r²SCAN gives SrNb6O16 (Amm2) a magnetic moment per atom of 0.00 μ_B/atom.
r²SCAN predicts that barium metaniobate (Pmma) has a magnetic moment per atom of 0.00 μ_B/atom.
r²SCAN predicts that the (010) surface of ZrTa2C3 (Immm) has a γ_surf of 1.70 J m-2.
r²SCAN predicts that YCu4Si2 (P4_2/mnm) has a shear elastic modulus of 56 GPa and an elastic modulus of 147 GPa.
r²SCAN gives the (311) surface of Ta4Ni2C (Fd-3m) (nonmagnetic calculation) a γ_surf of 3.16 J m-2.
r2SCAN+rVV10 gives Dy5Ru2Te2 (Cmce) an atomic volume of 25.5 Å³ per atom.
r²SCAN predicts that Ti5TaC5 (C2/m) has a magnetic moment per atom of 0.00 μ_B/atom.
r2SCAN+U gives Sc2Ti2O7 (Fd-3m) a bulk elastic modulus of 210 GPa.
r²SCAN gives Fe3Ga2 (R-3m) an atomic volume of 13.7 Å³ per atom.
r²SCAN predicts that Ti3Ga2O (P4132) has an enthalpy of formation of -1.33 eV atom⁻¹.
r²SCAN gives arsenic pentaselenide (P-1) a magnetic moment per atom of 0.00 μ_B/atom.
r²SCAN predicts that Pd5CdAs (P4/mmm) has a magnetic moment per atom of 0.00 μ_B/atom.
r2SCAN+rVV10 predicts that CuCd2InS4 (I-42m) has a shear elastic modulus of 20 GPa and an elastic modulus of 56 GPa.
HSE06+D3 gives BiSc16In15S48 (P1) a bandgap calculated with spin–orbit coupling (SOC) of 2.56 eV, a theoretical density of 3.89 g/cm³ and an energy relative to competing phases of 60 meV per atom.
NEVPT2 gives B1 magnesia a position of the ³T_2(³F) band of Ni²⁺ of 1.147 eV, a position of the ³A_2(³F) → ³T_1(³F) band of Ni²⁺ of 1.95 eV and a Ni²⁺ ³A_2 → ³T_1(P) transition energy of 3.49 eV.
r2SCAN+rVV10 gives Cu6InGe (Pmm2) a theoretical density of 9.13 g/cm³, an energy relative to competing phases of 22 meV per atom, an atomization energy per atom of 3.93 eV atom⁻¹ and a D(EF) of 0.29 per eV per atom.